With DFT-r2SCAN, we obtain for the 42 In atoms in In-Ga-Zn oxide (amorphous, 3:1:1 metal atomic ratio) (pristine, quenched model 7) (remark: such values missed their lab check, which had only other elements; a learned potential made the glass) a mean size of the quadrupole coupling C_Q of ¹¹⁵In (over all) of 214 MHz, a mean size of the quadrupole coupling C_Q of ¹¹⁵In (over the 16 bonded to 5 O) of 253 MHz and a mean size of the quadrupole coupling C_Q of ¹¹⁵In (over the 24 bonded to 6 O) of 187 MHz.
Calculations on the 18 In atoms in In-Ga-Zn oxide (amorphous, 1:2:1 metal atomic ratio) (pristine, quenched model 6) with HSE06 on r²SCAN geometries (remark: such values missed their lab check, which had only other elements; a learned potential made the glass) yield a mean size of the quadrupole coupling C_Q of ¹¹⁵In (over all) of 229 MHz, a mean size of the quadrupole coupling C_Q of ¹¹⁵In (over the 8 bonded to 5 O) of 233 MHz and a mean size of the quadrupole coupling C_Q of ¹¹⁵In (over the 9 bonded to 6 O) of 229 MHz.
Calculations on the 24 In atoms in In-Ga-Zn oxide (amorphous, 2:1:3 metal atomic ratio) (pristine, quenched model 5) with HSE06 on r²SCAN geometries (remark: such values missed their lab check, which had only other elements; a learned potential made the glass) yield a mean size of the quadrupole coupling C_Q of ¹¹⁵In (over all) of 197 MHz, a mean size of the quadrupole coupling C_Q of ¹¹⁵In (over the 10 bonded to 5 O) of 221 MHz and a mean size of the quadrupole coupling C_Q of ¹¹⁵In (over the 12 bonded to 6 O) of 168 MHz.
Calculations on amorphous indium gallium oxide with an atomic In:Ga ratio of 3:1 (defects: none) with HSE06 on r²SCAN geometries (remark: such values missed their lab check, which had only other elements; a learned potential made the glass) yield a mean size of the quadrupole coupling C_Q of ¹¹⁵In (mean over 8 quenched samples) of 214 MHz, a mean size of the quadrupole coupling C_Q of ¹¹⁵In (lowest of 8 quenched samples) of 201 MHz, a mean size of the quadrupole coupling C_Q of ¹¹⁵In (highest of 8 quenched samples) of 231 MHz and a scatter (1σ) of the mean size of the quadrupole coupling C_Q of ¹¹⁵In (over 8 quenched samples) of 12 MHz.
With DFT-r2SCAN, we obtain for In-Ga-Zn oxide (amorphous, 1:3:2 metal atomic ratio) (defects: none) (remark: such values missed their lab check, which had only other elements; a learned potential made the glass) a mean size of the quadrupole coupling C_Q of ¹¹⁵In (mean over 8 quenched samples) of 208 MHz, a mean size of the quadrupole coupling C_Q of ¹¹⁵In (lowest of 8 quenched samples) of 176 MHz, a mean size of the quadrupole coupling C_Q of ¹¹⁵In (highest of 8 quenched samples) of 251 MHz and a scatter (1σ) of the mean size of the quadrupole coupling C_Q of ¹¹⁵In (over 8 quenched samples) of 21 MHz.